First-principles data

formula & space group & case & method & remark & result \\
\hline
HfTiS$_4$ & P$\bar{3}$m1, No. 164 & +2% biaxial strain parallel to (0001) & MACE-MPA-0+D3(BJ) (machine-learned potential) & - & energy relative to the unstrained cell 8.564 meV/atom; mean in-plane stress, positive in tension 3.242 GPa \\
CuZn & R$\bar{3}$m, No. 166 & +0.75% biaxial strain parallel to (0001) & DFT-PBE & doubtful & energy relative to the unstrained cell 1.370 meV/atom \\